According to r²SCAN on HSE06 geometries, the Al_Hf-W_Hf associate in monoclinic HfO₂ in P2₁/c, monoclinic (charge -1, spin 1, about C1 symmetry, nucleus: Hf with 7 O at 2.03 to 2.27 Å, 3.3 Å from the atom with the most spin) (remark: hardly checked against measurements for such a metal; the isotropic part lacks core polarization) has an isotropic ¹⁷⁷Hf hyperfine coupling a of 4.52 MHz and an axial ¹⁷⁷Hf hyperfine coupling b (A∥ = a + 2b) of 0.21 MHz.